First-principles data

We ran r2SCAN on a rhenium substitutional on zirconium in monoclinic ZrO2 (P2_1/c, no. 14) (net spin 2 μB at charge -1 and 1 μB at charge -2, in a metastable form at charge -2) (remark: one charge is never the lowest (negative U); one charge would lose its carrier to a band; such energies were too low in their lab check) and found that its Franck-Condon photoionization energy for electron release from charge -2 is 1.28 eV.

When a lanthanum vacancy defect in hexagonal La2O3 (P-3m1, no. 164) (net spin 0 μB at charge -1 and 1 μB at charge -2, in a metastable form at charge -2) is calculated with DD-r²SCAN (remark: a lower electronic state was found; one charge is never the lowest (negative U); the host also self-traps holes; such values missed their lab check), the vertical photoionization energy for hole emission from charge state -1 is 5.96 eV.

We ran DD-r²SCAN on an oxygen vacancy defect next to a tin substitutional on indium in InGaZnO4 (P2/m, no. 10) (with its cations ordered, on the In site with 6 O neighbours at a mean 2.19 Å and the O site with 1 Ga + 3 In neighbours at a mean 2.15 Å, net spin 0 μB at charge +3 and 1 μB at charge +2, in a metastable form at charge +2) (remark: one charge is never the lowest (negative U); the pair isn't bound at some charges; such values missed their lab check) and found that its Franck-Condon photoionization energy for electron release from charge +2 is 2.32 eV and its vertical emission energy for radiative hole capture at charge state +2 is 1.77 eV.

We ran DD-r²SCAN on an oxygen vacancy defect next to a lanthanum substitutional on hafnium in baddeleyite-type HfO2 (on the O site with 3 Hf neighbours at a mean 2.08 Å, net spin 0 μB at charge -1 and 1 μB at charge -2) (remark: such values missed their lab check) and found that its Franck-Condon photoionization energy for electron release from charge -2 is 1.45 eV.

We ran HISS on a selenium substitutional on nitrogen in β-Si3N4 (P6_3/m, no. 176) (on the N site with 3 Si neighbours at a mean 1.73 Å, net spin 0 μB at charge +1 and 1 μB at charge 0, in a metastable form at charge +1) (remark: one charge is never the lowest (negative U); such values missed their lab check) and found that its Franck-Condon photoionization energy for electron release from charge 0 is 4.78 eV and its vertical emission energy for radiative hole capture at charge state 0 is 1.85 eV.

When a gallium vacancy defect next to an arsenic substitutional on nitrogen in GaN (net spin 1 μB at charge -2 and 0 μB at charge -3) is calculated with r2SCAN (remark: one charge would lose its carrier to a band; such energies were too low in their lab check), the Franck-Condon photoionization energy for electron release from charge -3 is 0.26 eV and the vertical emission energy for radiative hole capture at charge state -3 is 2.11 eV.

When As on Si's site next to interstitial H in α-quartz SiO2 (P3221) (net spin 1 μB at charge -1 and 0 μB at charge -2, in a metastable form at charge -1) is calculated with HISS (remark: one charge is never the lowest (negative U); the pair isn't bound at some charges; such values missed their lab check), the Franck-Condon photoionization energy for electron release from charge -2 is 3.95 eV and the vertical emission energy for radiative hole capture at charge state -2 is 5.03 eV.

When a phosphorus substitutional on silicon in zircon-type HfSiO4 (net spin 0 μB at charge -1 and 1 μB at charge -2) is calculated with HISS (remark: it has rearranged away from the named sites; one charge is never the lowest (negative U); such values missed their lab check), the Franck-Condon photoionization energy for electron release from charge -2 is 2.87 eV and the vertical emission energy for radiative hole capture at charge state -2 is 5.34 eV.

We ran DD-r²SCAN on W on Ga's site in beta-Ga2O3 (C2/m) (on the Ga site with 6 O neighbours at a mean 2.00 Å, net spin 2 μB at charge +1 and 3 μB at charge 0) (remark: such values missed their lab check) and found that its Franck-Condon photoionization energy for electron release from charge 0 is 1.99 eV.

When an interstitial cobalt atom in corundum (Al2O3) (net spin 2 μB at charge +1 and 1 μB at charge 0) is calculated with DD-r²SCAN (remark: one charge is never the lowest (negative U); such values missed their lab check), the Franck-Condon photoionization energy for electron release from charge 0 is 3.74 eV and the vertical emission energy for radiative hole capture at charge state 0 is 6.41 eV.

When a nitrogen antisite on the aluminum site in AlN (net spin 2 μB at charge -2 and 1 μB at charge -3, in a metastable form at charge -3) is calculated with r2SCAN (remark: such energies were too low in their lab check), the Franck-Condon photoionization energy for electron release from charge -3 is 2.41 eV and the vertical emission energy for radiative hole capture at charge state -3 is 2.50 eV.

When an interstitial nitrogen atom in ZnO (net spin 2 μB at charge +1 and 1 μB at charge 0) is calculated with DD-r²SCAN (remark: such values missed their lab check), the Franck-Condon photoionization energy for electron release from charge 0 is 2.06 eV and the vertical emission energy for radiative hole capture at charge state 0 is 1.29 eV.

When a silicon vacancy next to carbon at a substitutional site in Si (net spin 1 μB at charge -1 and 0 μB at charge -2) is calculated with HISS (remark: the spin is unsure; such values missed their lab check), the Franck-Condon photoionization energy for electron release from charge -2 is 0.45 eV and the vertical emission energy for radiative hole capture at charge state -2 is 0.97 eV.

We ran HSE06 on molybdenum at a substitutional site in Ge (net spin 2 μB at charge 0 and 1 μB at charge -1) (remark: the spin is unsure; such energies were too low in their lab check) and found that its Franck-Condon photoionization energy for electron release from charge -1 is 0.14 eV, its vertical emission energy for radiative hole capture at charge state -1 is 0.65 eV and its vertical photoionization energy for hole emission from charge state 0 is 0.78 eV.

We ran HSE06 on an interstitial hydrogen atom next to a phosphorus substitutional on silicon in 4H-SiC (on the quasi-cubic site of Si, net spin 0 μB at charge +2 and 1 μB at charge +1, in a metastable form at charge +1) (remark: one charge is never the lowest (negative U); it has rearranged away from the named sites; the pair isn't bound at some charges; such energies were too low in their lab check) and found that its Franck-Condon photoionization energy for electron release from charge +1 is 1.71 eV and its vertical emission energy for radiative hole capture at charge state +1 is 1.44 eV.